DFT results

## vanadium copper germanide V12CuGe3 in Pmmm
r2SCAN results
resistivity times mean free path along worst axis: 22.3 ×10⁻¹⁶ Ω m²